First-principles data

Q: What does r2SCAN+rVV10 give for the reaction [C12H28NSi]* + Hf(NMe2)4 → NMe2* + [C12H28NSi]Hf(NMe2)3* (Hf(NMe2)4 = tetrakis(dimethylamido)hafnium) at a full inhibitor layer of (dimethylamino)dimethyl(octyl)silane (bound by SiMe2(nOct)(NMe2) → SiC12H28N* + ½ H2; 1.9 per nm²) on bare Ru(0001) (1.57 nm² cell) (remark: an unconfirmed saddle)?
A: The Bader net atomic charge of the reacting Ru at the saddle point is 0.06 e.